DFT results

Crystal; System; Functional; Remark; Bond distance R(N–C) [Å]; Bond distance R(N–Zr) [Å]; N–Zn bond length to the surface [Å]; Height relative to the topmost heavy atom of the surface before adsorption [Å]
hydroxylated (0001) surface of wurtzite ZnO with 5.6 bridging OH groups per nm²; "N atom (in C9H17N2Zr; bonded to 2 C and Zr, and to Zn of the surface; one of 2 alike) of the adsorbed product of the step O-H* + ZrCp(NMe2)3 → O-Zr(C5H5)(NMe2)2* + HNMe2, coverage 0.92 × 10¹⁴ cm⁻²"; r²SCAN+rVV10; "the slab has an unscreened polarization field; the product may have lower forms"; 1.47; 2.46; 2.06; 0.9